{"formula": "MgCdZnO3", "sg": "C2/m", "xc": "GGA-PBEsol", "remark": "doubtful", "harmonic mean of the directional hole effective masses [m_0]": 1.469}
{"formula": "SnZnSe2", "sg": "R3m, rhombohedral", "xc": "rev-vdW-DF2", "harmonic mean of the directional hole effective masses [m_0]": 0.246}
{"formula": "YAl5N6", "sg": "P2/m, monoclinic", "xc": "GGA-PBEsol", "harmonic mean of the directional hole effective masses [m_0]": 0.514}
{"formula": "ordered Mg0.5Cd0.5ZnSiO4", "sg": "C2, monoclinic", "xc": "LDA", "remark": "doubtful", "harmonic mean of the directional hole effective masses [m_0]": 2.821}
{"formula": "ordered InSe0.5S0.5", "sg": "P3m1, trigonal", "xc": "PBE+D3", "harmonic mean of the directional hole effective masses [m_0]": 0.192}
{"formula": "Zn4TeSe3", "sg": "P-43m", "xc": "rev-vdW-DF2", "harmonic mean of the directional hole effective masses [m_0]": 0.173}
{"formula": "Al5InP3As3", "sg": "Cm, monoclinic", "xc": "GGA-PBEsol", "harmonic mean of the directional hole effective masses [m_0]": 0.244, "GH [GPa]": 39.89, "VRH-averaged elastic modulus E [GPa]": 101.8}
{"formula": "ordered SrCaSn0.5Ge0.5", "sg": "Pmn21, orthorhombic", "xc": "RPBE+D3", "harmonic mean of the directional hole effective masses [m_0]": 0.372}